Calculated properties

## a-Al2O3-coated MoS2 monolayer, Al atom (bonded to 3 O at 1.68 to 1.92 Å and 1 F at 1.77 Å; bonded to the added F; 2.5 Å into the amorphous Al2O3 from the interface) at an O dangling bond (backed by two Al) with F in place of the O (charge 0; 2.0 Å into the amorphous Al2O3 from the interface) in a stack
r2SCAN ΔSCF on HSE06+D3(BJ) geometries results
remark: atoms' shifts narrowly missed their lab check; one small model of the interface; the frozen core made Al's shifts 12% off in test molecules
core-level shift (CLS) of Al 2p from its mean binding energy inside the pristine (defect-free) amorphous Al2O3: 0.36 eV

## rutile (TiO2), Zn(Ti), overall spin moment 0 μB when the defect charge is 0, 1 μB when it is -1, metastable arrangement when it is -1
HISS results
remark: one charge is never the lowest (negative U); depends on the cell's size; this method missed its lab check
acceptor ionization energy (0/-1): 3.34 eV
transition level ε(0/-1) measured down from the CBM: 0.81 eV